| Compound | Symmetry | Theory | Second-order elastic constant C33 [GPa] | Second-order elastic constant C44 [GPa] | ν (Hill average) |
|---|---|---|---|---|---|
| ZnB2C8N8 | P-3m1, #164 | rev-vdW-DF2 | 29.90 | 5.82 | 0.334 |